Calculated properties

Rb2CdP2Se6 (P2_1/c) by r²SCAN+rVV10 => hole effective mass along b 0.86 m₀, hole effective mass at 14° from the a* axis 1.1 m₀, hole mass 14° off the c-axis 8.8 m₀